Q: What does LC-ωPBE give for Fr4Mg2SeS3 [Cm] (remark: doubtful: it includes the strain energy of another functional's geometry)?
A: The formation energy referenced to the Ibam phases of Fr2MgS2 and Fr2MgSe2 is 1.350 meV per atom.

Q: What does optB88-vdW give for the Rh5NiIn6(001) surface [P2/m] (6.8 Å slab) (remark: doubtful: the k-mesh, or the interpolation on it, may be too coarse)?
A: The work function φ is 4.61 eV.

Q: What does r2SCAN meta-GGA give for the InSn2(001) surface [I4/mmm] (14.7 Å slab) (remark: doubtful)?
A: The density of states N(E) averaged over approximately E_F ± 0.2 eV is 0.581 states/eV per atom.

Q: What does r2SCAN meta-GGA give for a neutral O vacancy (next to 1 Sc) in La3ScO6 [R-3] (40-atom cell)?
A: The average outward displacement of the defect's nearest neighbors is 0.065 angstrom and the greatest distance moved by any host atom is 0.078 angstrom.

Q: What does HISS give for the Zr2AgIn(110) surface [P4/mmm] (4.4 Å slab)?
A: The density of states N(E) averaged over approximately E_F ± 0.2 eV is 0.888 states/eV per atom.

Task: estimate the r2SCAN meta-GGA result for Ca3Pd2Ga3Ge [P-62m] (remark: doubtful).
Answer: density of states N(E) averaged over approximately E_F ± 0.2 eV 0.337 states/eV per atom

Task: estimate the PBEsol+DMFT result for the RuNi2Ga3(101) surface [P4/mmm] (8.4 Å slab).
Answer: largest persistent d-electron local moment in the paramagnet 0.158 μB, largest instantaneous d-electron local moment 1.469 μB and m*/m_band 1.275

Task: estimate the r2SCAN meta-GGA result for FrRbMnF6 [F-43m].
Answer: m_h* (harmonic average over directions) 3.685 m_0 and largest local spin magnetic moment μ_spin 2.574 μB